DFT (r2SCAN) gives ZrTiSb (I4/mmm) (no spin) an elastic shear modulus of 51.2 GPa and a Young's modulus (Y) of 135 GPa.

DFT (r2SCAN) gives Al2Co3Ge2 (Immm) an elastic shear modulus of 92 GPa and a Young's modulus (Y) of 231 GPa.